With PBEsol, we obtain for the (101) surface plane of La4 Sc1 in I4/mmm (3.6 Å film) a near-Fermi-level density of states (DOS, window half-width ≈ 0.2 eV) of 3.307 states/eV per atom.
Calculations on a (010) film of Al2 Ru3 Ti1 (about 13 Å thick ({110} on the underlying cubic axes), with Ga for the outermost Al) with r2SCAN yield an electron work function of 4.68 eV.
With TM, we obtain for C3 Hf2 Nb2 in P-1 a near-Fermi-level density of states (DOS, window half-width ≈ 0.4 eV) of 0.325 states/eV per atom.
With PET-OMat-S (machine-learned potential), we obtain for S1 Sc2 in P63/mmc a V/N of 21.0 Å3/atom.
Calculations on Ag2 Mg1 S4 Si1 in Fmm2 with HSE06 yield a V/N of 21.8 Å3/atom.
Calculations on a neutral S vacancy defect (site 4 of 6) in a sheet of S3 Se1 Sn1 Ti1 (36-atom cell) with r²SCAN+rVV10 (remark: doubtful) yield a valence band maximum below the vacuum level of 5.75 eV.
With SCAN, we obtain for S at the Te position in Be1 Te1 in P42/mnm (1 in 16) (remark: doubtful: it includes the strain energy of another functional's geometry) an energy of substitution of -1.15 eV.
With PBEsol, we obtain for Cd substituting for In in Ir5InAl4 in P4/mmm (1 in 4) an energy of substitution of 0.17 eV.